{"formula": "La2RuAuIn", "sg": "P21/m", "xc": "r²SCAN", "bare intraband plasma frequency ħω_p [eV]": 2.68, "unscreened plasma energy (minimum over polarisation directions) [eV]": 2.56, "energy of the lowest-lying plasmon [eV]": 11.42, "−ε_1/ε_2 at 633 nm": 0.05, "solar-weighted absorptance of an optically thick sample [%]": 42, "fraction of daylight transmitted by a 10-nm-thick film [%]": 22}
{"formula": "Ag5Ga2Al2", "sg": "C2/m", "xc": "r²SCAN", "cell volume per atom [Å³ per atom]": 17}
{"formula": "Sc2FePt9", "sg": "P4/mmm", "xc": "r²SCAN", "magnetic moment on the iron atom [μ_B]": 3.63}
{"formula": "Ti5PdPt4", "sg": "P4/mmm", "xc": "r²SCAN", "absolute value of the spin moment μ_S at the Ti site (SOC included) [μ_B]": 0.60}